## amorphous phase of In-Ga-Zn-O with 5:1:6 cation stoichiometry, O atom (bonded to 3 In and 1 Zn; 2.75 Å from the defect) at an O vacancy with one H 2.6 Å away (charge -1; as H on metal; the missing O was bonded to 2 In and 2 Zn; the metals nearest to the vacant site are In at 1.6 Å, In at 1.9 Å, Zn at 2.6 Å, Zn at 2.7 Å and Zn at 2.9 Å)
r2SCAN meta-GGA results
remark: not checked against measurements; a learned potential made the glass; it may ionize in a larger cell; metals trap two of the electrons, and in HSE06 such forms are almost never as stable as charge +1; without the cell's charged background, about 0.2 eV higher per unit of positive charge; with the core hole its sign may differ
initial-state O 1s core-level binding energy shift relative to the O average in the defect-free film: -0.37 eV
initial-state contribution to the O 1s binding energy shift, referenced to the same atom with no defect present: 0.08 eV

## In-Ga-O in the amorphous phase (In:Ga at. ratio 1:2), O atom (bonded to 2 In and 1 Ga; 3.23 Å from the defect) at an O vacancy (charge 0; the missing O was bonded to 2 In and 1 Ga; nearest metals In at 1.8 Å, Ga at 1.8 Å, In at 2.5 Å, Ga at 3.6 Å and Ga at 3.6 Å)
r2SCAN meta-GGA results
remark: not checked against measurements; a learned potential made the glass; with the core hole its sign may differ
initial-state O 1s core-level binding energy shift relative to the O average in the defect-free film: 0.21 eV
initial-state contribution to the O 1s binding energy shift, referenced to the same atom with no defect present: 0.14 eV